[r²SCAN] amorphous InGaZnO4 (a-InGaZnO4), O atom (bonded to 1 In, 1 Ga and 2 Zn; to 1 In, 1 Ga and 1 Zn without the defect; 3.92 Å from the defect) at interstitial H (charge +1; as a hydroxyl; nearest metals Zn at 2.2 Å, In at 2.6 Å, Ga at 2.7 Å, In at 2.8 Å and Ga at 2.9 Å) (remark: such values missed their lab check; a learned potential made the glass): ¹⁷O quadrupolar coupling constant C_Q = 2.88 MHz, ηQ = 0.79
[r2SCAN with semicore states] amorphous ternary oxide containing indium and zinc in a mole ratio of 1 to 3, O atom (bonded to 1 In and 3 Zn at 1.95 to 2.15 Å), defect-free, quenched sample 2 (remark: such values missed their lab check; a learned potential made the glass): ¹⁷O quadrupolar coupling constant C_Q = 2.87 MHz
[r²SCAN] amorphous 5:1:3 indium-gallium-zinc oxide, O atom (bonded to 2 In and 1 Ga; 3.04 Å from the defect) at interstitial H (charge -1; as a hydroxyl; nearest metals Ga at 2.4 Å, Ga at 2.5 Å, In at 2.6 Å, Zn at 3.0 Å and In at 3.1 Å) (remark: such values missed their lab check; a learned potential made the glass; it may ionize in a larger cell; metals trap two of the electrons, and in HSE06 such forms are almost never as stable as charge +1; includes a lasting rearrangement of the glass): ¹⁷O quadrupolar coupling constant C_Q = 5.44 MHz, ηQ = 0.46
[HSE06 on r2SCAN geometries] amorphous 1:3:2 indium-gallium-zinc oxide, O atom (bonded to 1 In, 1 Ga and 2 Zn; 3.19 Å from the defect) at interstitial H (charge +1; as a hydroxyl; nearest metals Zn at 2.4 Å, In at 2.5 Å, In at 2.8 Å, Ga at 2.9 Å and Zn at 2.9 Å) (remark: such values missed their lab check; a learned potential made the glass; the sign means little, as η is near 1): ¹⁷O quadrupolar coupling constant C_Q = -2.07 MHz
[LAK on r2SCAN geometries] amorphous 10:1:1 indium-gallium-zinc oxide, O atom (bonded to 2 In and 1 Ga; 3.94 Å from the defect) at an O vacancy (charge 0; the missing O was bonded to 3 In; nearest metals In at 1.7 Å, In at 2.1 Å, In at 2.1 Å, In at 3.1 Å and In at 3.6 Å) (remark: such values missed their lab check; a learned potential made the glass): ¹⁷O quadrupolar coupling constant C_Q = 4.16 MHz
[r²SCAN] amorphous In-Ga-Zn oxide (In:Ga:Zn = 1:3:6), O atom (bonded to 4 Zn; 3.12 Å from the defect) at interstitial H (charge -1; as H on metal; nearest metals Zn at 1.6 Å, Zn at 1.7 Å, Ga at 2.3 Å, Zn at 2.9 Å and Zn at 3.0 Å) (remark: such values missed their lab check; a learned potential made the glass; usually not the lowest form at this charge): ¹⁷O quadrupolar coupling constant C_Q = 2.34 MHz, ηQ = 0.43
[LAK on r2SCAN geometries] amorphous ternary oxide containing gallium and zinc in a mole ratio of 1 to 2, O atom (bonded to 1 Ga and 2 Zn; 2.86 Å from the defect) at an O vacancy holding one H (charge -1; as H on metal; the missing O was bonded to 2 Ga and 1 Zn; nearest metals Ga at 1.6 Å, Ga at 1.7 Å, Zn at 2.1 Å, Zn at 2.6 Å and Zn at 3.5 Å) (remark: such values missed their lab check; a learned potential made the glass; metals trap two of the electrons, and in HSE06 such forms are almost never as stable as charge +1): ¹⁷O quadrupolar coupling constant C_Q = 4.78 MHz
[r2SCAN with semicore states] amorphous 4:1:1 indium-gallium-zinc oxide, O atom (bonded to 4 In at 2.05 to 2.25 Å), defect-free, quenched sample 4 (remark: such values missed their lab check; a learned potential made the glass): ¹⁷O quadrupolar coupling constant C_Q = -2.05 MHz
[HSE06 on r2SCAN geometries] amorphous In-Ga-Zn oxide (In:Ga:Zn = 3:1:1), O atom (bonded to 3 In and 1 Zn; 2.80 Å from the defect) at an O vacancy holding two H (charge +2; as one H on metal and a hydroxyl; the missing O was bonded to 3 In; nearest metals In at 1.8 Å, In at 2.5 Å, In at 2.7 Å, Zn at 3.3 Å and In at 3.5 Å) (remark: such values missed their lab check; a learned potential made the glass): ¹⁷O quadrupolar coupling constant C_Q = 2.65 MHz
[LAK on r2SCAN geometries] amorphous In-Ga-Zn oxide (In:Ga:Zn = 2:1:2), O atom (bonded to 3 In and 1 Zn at 1.96 to 2.19 Å), defect-free, quenched sample 2 (remark: such values missed their lab check; a learned potential made the glass): ¹⁷O quadrupolar coupling constant C_Q = 2.50 MHz
[HSE06 on r2SCAN geometries] amorphous 3:1:2 indium-gallium-zinc oxide, O atom (bonded to 2 In, 1 Ga and 1 Zn; 2.54 Å from the defect) at interstitial H (charge -1; as H on metal; nearest metals In at 1.8 Å, Ga at 2.2 Å, Zn at 2.3 Å, In at 3.1 Å and In at 3.3 Å) (remark: such values missed their lab check; a learned potential made the glass; usually not the lowest form at this charge): ¹⁷O quadrupolar coupling constant C_Q = 3.45 MHz
[r²SCAN] amorphous In2O3 (a-In2O3), O atom (bonded to 3 In; 3.88 Å from the defect) at an O vacancy (charge +2; the missing O was bonded to 3 In; nearest metals In at 2.5 Å, In at 2.9 Å, In at 3.2 Å, In at 3.6 Å and In at 3.8 Å) (remark: such values missed their lab check; a learned potential made the glass; includes a lasting rearrangement of the glass): ¹⁷O quadrupolar coupling constant C_Q = 3.86 MHz, ηQ = 0.32